We ran hybrid DFT (HSE06) on substitutional N on the O site in amorphous In-Ga-O (In:Ga = 3:1) (4-fold O site, pre-defect distances 1.84/1.98 Å to Ga and 2.24/2.43 Å to In) (remark: a learned potential made the glass; not checked against measurements, and a related check on crystals missed; a single hole may be bound too weakly; one site in one model) and found that its effective correlation energy U_eff is -0.55 eV.

We ran r2SCAN+rVV10 on a freestanding (001)-oriented monoclinic HfO$_2$ (P21/c) thin film with a thickness of 6 cation layers (2 O adsorbed as peroxide per 26 Å² cell on each surface) (remark: not checked against measurements) and found that its d_1,2 (cation layers numbered from the surface, mean of both surfaces) is 2.619 Å, its d_2,3 (cation layers numbered from the surface, mean of both surfaces) is 2.623 Å and its d_3,4 (cation layers numbered from the surface, mean of both surfaces) is 2.619 Å.

We ran LAK on r2SCAN geometries on an H atom (of a hydroxyl; nearest O at 0.975 and 2.21 Å; its O has Zn at 2.08 Å (which has 5 O), Zn at 2.11 Å (4 O), In at 2.19 Å (5 O)) at interstitial H (charge +1; as a hydroxyl; nearest metals Zn at 2.5 Å, Zn at 2.5 Å, In at 2.7 Å, Ga at 3.0 Å and Ga at 3.0 Å) in amorphous InGaZnO4 (cooled at 270 K/ps) (remark: such values missed their lab check, which had only other elements; a learned potential made the glass) and found that its ²H quadrupole coupling constant C_Q is 0.269 MHz and its quadrupole asymmetry parameter η is 0.04.

We ran rev-vdW-DF2 on interstitially dissolved hydrogen just under the stepped (321) face of molybdenum (8 H adatoms per cell (14.4 nm⁻²), the most weakly bound one moved to its preferred site between 2.15 and 4.3 Å deep while the rest remain adsorbed) and found that its h_H above the clean-surface top atomic plane is -4.85 Å, its minimum H–Mo interatomic distance is 1.84 Å, its d(H–H) to the nearest other atom of the adlayer is 5.18 Å and its Bader charge of the hydrogen atom is -0.48 e.

When the etch reaction InF3(s) + 3 HBr(g) → InBr3(g) + 3 HF(g) of InF$_3$ in its bulk form in R-3c is calculated with ωB97M-V//r2SCAN+rVV10 (remark: only r2SCAN+rVV10 has a lab check's verdict), the total reaction energy per atom removed is 0.95 eV.

When the reaction in which H$_3$PO$_4$ cleaves the Ge–N bond of Ge(OH)$_3$-NHGe(OH)$_3$, a model fragment of an oxidised germanium nitride surface, in an aqueous medium (3 additional explicit water molecules, 1 M etchant, associative mechanism) is calculated with LC-ωPBE-D3(BJ)/SMD//B3LYP-D4 (remark: this method missed its lab check), the ΔG‡(25 °C, largest rise from reactants or any earlier minimum) is 17.1 kJ mol⁻¹ and the log10 of the reaction rate per bond in 1/s from the Eyring equation at 25 °C with 1 M etchant is 9.8.

We ran DFT (r2SCAN) on a defect pair of a zinc atom occupying a gallium lattice site and a vacant nitrogen site (Zn$_{Ga}$–Va$_{N}$) in GaN (charge +2, atom: Ga with 3 N at 1.87 Å, 2.3 Å from the defect) and found that its ground-state Bader charge of Ga is 1.49 e and its Δq$_{Bader}$(Ga) relative to the pristine bulk is -0.12 e.

We ran hybrid DFT (HSE06) on a defect pair of a fluorine atom occupying an oxygen lattice site and a nitrogen atom occupying an oxygen lattice site (F$_{O}$–N$_{O}$) in monoclinic ordered Hf$_{0.5}$Zr$_{0.5}$O$_2$ in Pc (ordered alloy, lowest-energy configuration for each charge state) (remark: not checked against measurements) and found that its relaxation volume of the defect with charge +2, electron chemical potential at the VBM is 5.9 Å³, its Ω$_{rel}$ for q = +2 with E$_F$ at the conduction-band minimum is 9.4 Å³, its dE_f/dε_∥ ((001) biaxial strain, tension positive, charge state +2, E$_F$ = E$_{VBM}$) is -79 meV/% and its formation energy change per unit tensile strain under [100] uniaxial stress, q = +2, E$_F$ at the valence band maximum is -12 meV/%.

When the activated complex through which RhF$_6$ and Al(CH$_3$)$_3$ exchange ligands in the gas phase to form Rh(CH$_3$)F$_5$ and Al(CH$_3$)$_2$F (quartet path, step 2 of 2) is calculated with ωB97X-D3(BJ), the imaginary frequency magnitude is 250 cm-1, the d(F–Al) of the additional bond between the reactants is 1.86 Å, the Mayer bond order of the additional F–Al bond between the two reactants is 0.48, the sum of Hirshfeld atomic charges Σq over the fragment from reactant 1 is -0.30 e and the net spin population on the first reactant fragment is 2.34.

We ran RPBE on rescaled r2SCAN geometries on one oxygen atom captured by a single vacancy in cubic Rh in Fm-3m (O coordinated by 3 Rh, vacancy formation energy included, O referenced to gas-phase O$_2$) (remark: not checked against measurements) and found that its dissolution energy neglecting zero-point vibrations is 1.63 eV and its dissolution energy with r2SCAN zero-point correction is 1.66 eV.

We ran r2SCAN ΔSCF on r2SCAN+rVV10 geometries on a Si atom (in Cl5Si2; bonded to 2 Cl and Si, and to Co of the surface) of reacted Si2Cl6 (split into Cl5Si2 (on Co) and Cl (on Co and Si)) on clean Si-Co-Si trilayer-terminated CoSi$_2$(111) (adsorbate coverage of 0.91 per nm²) (remark: not checked against measurements; other products may be lower) and found that its E$_B$(Si 2p3/2) + Φ(adsorbate-free surface) − E$_B$(Si 2p3/2, Si bonded to 3 Cl and Si in Si$_2$Cl$_6$ gas) is -3.23 eV, its initial-state (IS) contribution to the Si 2p3/2 core-electron binding energy (CEBE) shift from Si coordinated by 3 Cl and one Si in gaseous Si$_2$Cl$_6$, corrected by adding the adsorbate-free substrate's work function is -0.82 eV and its screening contribution to the Si 2p3/2 binding energy shift with respect to Si bound to 3 Cl and Si in gaseous Si$_2$Cl$_6$ (adsorbate-free surface work function added) is -2.41 eV.

When the gas-phase dissociative ionization e⁻ + BCl3(PMe3) → BCl3 + PMe3⁺ + 2 e⁻ is calculated with ωB97M-V//ωB97X-D3(BJ) (remark: not checked against measurements), the thermodynamic threshold (T = 0 K) is 9.04 eV.

When the gas-phase formation of BBr$_2$OCHO and HBr from BBr$_3$ and HCOOH by protonolysis is calculated with ωB97X-D3(BJ), the singlet TS entropy relative to isolated reactants (T = 298 K, p = 1 bar) is -167.1 J/(mol K) and the vibrational zero-point component of Δ‡H on the singlet PES referenced to the separated reactants is -7.7 kJ mol⁻¹.

When Al on N's site in a stack of orthorhombic Hf0.5Zr0.5O2 between TiN(111) electrodes (in the electrode's outer plane at interface 1, at a site bonded to 6 Ti, 6.3×10¹³ per cm²) is calculated with hybrid DFT (HSE06) (remark: one site in one model; the defect moves or rebonds away from this site; includes another atom's leaving its site; includes a wider rearrangement of the stack; the oxide holds a little charge at the Fermi level; includes a false magnetism of the electrode; only its sign was checked against measurements), the change in electron barrier height, ΔΦ$_B$,n (positive = higher EWF) is -0.02 eV.

We ran r2SCAN-D4//PBE0-D3(BJ) on the gas-phase reaction ZrEt → Zr + Et (remark: not checked against measurements; a ground state's spin is unsure; spin-orbit coupling is treated only roughly) and found that its reaction enthalpy for bond cleavage at 298 K is 227.1 kJ mol⁻¹.

We ran DFT (r2SCAN) on wurtzite AlN with B on 25% of the cation sites (stress-free, one quasi-random Al36B12N48 cell, single domain) (remark: the same calculation in r2SCAN+rVV10 missed its lab check) and found that its piezoelectric strain coefficient d$_{33}$ is 3.5 pm/V, its piezoelectric strain coefficient d$_{31}$ is -1.7 pm/V, its piezoelectric strain coefficient d$_{15}$ is -0.9 pm/V and its film piezoelectric modulus d33,f under substrate clamping, along c is 2.47 pm/V.